formula, symmetry, case, functional, result
trigonal Mg3Si2GeN3P3, "P31m, trigonal", -, DFT (PBEsol), polycrystalline shear wave velocity 3.834 km s⁻¹; Debye temperature derived from elastic moduli 504.8 K
orthorhombic Pb2TiSnO6, "Amm2, orthorhombic", "(010) facet, film thickness 16.0 Å", DFT (PBE), calculated lowest direct bandgap 2.165 eV